Simulation summary

rev-vdW-DF2 predicts that atomic H adsorbed on Ru(0001) precovered with 7.9 Cl per nm² (1.02 nm² cell) has a shortest bond from adsorbate H to surface Ru of 1.83 Å.